DFT results

With r²SCAN, we obtain for the (20-1) surface plane of Tb2FeSi2 (space group C2/m) a surface energy of 1.01 J m-2.
Calculations on the (01-15) surface plane of Th4Si3Bi (space group R-3m) with r2SCAN+rVV10 yield a surface energy of 1.34 J m-2.
Calculations on the (001) surface plane of CrTi2VN4 (space group I-4m2) with r²SCAN yield a surface energy of 1.53 J m-2.
Calculations on the (410) surface plane of BaPdSi (space group P2_13) with PBEsol yield a surface energy of 1.05 J m-2.
With r2SCAN+rVV10, we obtain for the (001) surface plane of Li2C5O5·2H2O (space group C2/c) a surface energy of 0.25 J m-2.
With r²SCAN, we obtain for the (11-21) surface of PbBAsO5 (space group P31) a surface energy of 0.57 J m-2.
Calculations on the (01-13) surface plane of RbTh2P3 (space group P-3m1) with r2SCAN+rVV10 yield a surface energy of 0.78 J m-2.
With r²SCAN, we obtain for the (0001) surface of Zr2Pb (space group P63/mmc) a surface energy of 1.44 J m-2.
With PBEsol, we obtain for the (10-11) surface of LaPdPt2 (space group R-3m) a surface energy of 1.57 J m-2.
With r2SCAN+rVV10, we obtain for the (210) surface plane of VTc2Sb (space group Fm-3m) a surface energy of 2.56 J m-2.
With r²SCAN, we obtain for the (100) surface plane of BeGeAs2 (space group Pna2_1) a surface energy of 0.82 J m-2.
With r²SCAN, we obtain for the (001) surface of ScHf3N (space group Pmn21) a surface energy of 2.06 J m-2.
Calculations on the (100) surface plane of CuAl (space group Pmma) with r²SCAN yield a surface energy of 0.80 J m-2.
Calculations on the (20-1) surface plane of Ti4N5 (space group P-1) with r²SCAN yield a surface energy of 1.34 J m-2.
Calculations on the (01-13) surface plane of NaAgGa2O4 (space group P-3m1) with r²SCAN yield a surface energy of 0.96 J m-2.
With r²SCAN, we obtain for the (01-12) surface of InAlO3 (space group R3m) (remark: may be polar) a surface energy of 1.71 J m-2.
With r2SCAN+rVV10, we obtain for the (131) surface of Pb6S5 (space group C2/m) a surface energy of 0.34 J m-2.
Calculations on the (102) surface plane of Be2GaPN4 (space group I-4) with r²SCAN (remark: may be polar) yield a surface energy of 2.49 J m-2.
With r²SCAN, we obtain for the (105) surface plane of Y2Pd (space group I4/mmm) a surface energy of 1.03 J m-2.
Calculations on the (10-1) surface plane of TlCaB5O10 (space group P2_1/c) with r²SCAN yield a surface energy of 0.90 J m-2.
With r2SCAN+rVV10, we obtain for the (401) surface plane of SeO2 (space group P4_2/mbc) (remark: perhaps lowered by a distortion) a surface energy of 0.47 J m-2.
Calculations on the (100) surface of Sc4MgCu3 (space group Im-3m) with r²SCAN yield a surface energy of 1.41 J m-2.
Calculations on the (001) surface plane of Ba2Ag2ZnO2Se2 (space group Cmce) with r²SCAN yield a surface energy of 0.66 J m-2.
With r²SCAN, we obtain for the (112) surface plane of low cristobalite (SiO2) a surface energy of 1.71 J m-2. In experiments on SiO2 (amorphous, fused silica), the mean surface energy is 0.3 J/m² (approximate, solid-vapour).
Calculations on the (143) surface of Cs2Cd3S4 (space group Ibam) with r²SCAN yield a surface energy of 0.30 J m-2.
With r2SCAN+rVV10, we obtain for the (100) surface of GdBi17Te17Se18S (space group P1) (remark: may be polar) a surface energy of 0.36 J m-2.
Calculations on the (001) surface plane of VWNi2B2 (space group Pmn2_1) (no spin) with r²SCAN yield a surface energy of 3.48 J m-2.
Calculations on the (110) surface of Ta4Rh9Pt7 (space group Pm) with r²SCAN yield a surface energy of 2.31 J m-2.
With r²SCAN, we obtain for the (001) surface plane of PbY8Ta3O21 (space group C2) (remark: may be polar) a surface energy of 1.22 J m-2.
With r²SCAN, we obtain for the (111) surface plane of FeNi24Ga4Si3 (space group Pm-3m) a surface energy of 1.96 J m-2.
With r2SCAN+rVV10, we obtain for the (100) surface plane of K2BeTiO4 (space group Pca2_1) (remark: perhaps lowered by a distortion) a surface energy of 0.67 J m-2.
Calculations on the (001) surface of KTh2ONF4 (space group I-4m2) with r2SCAN+rVV10 yield a surface energy of 0.64 J m-2.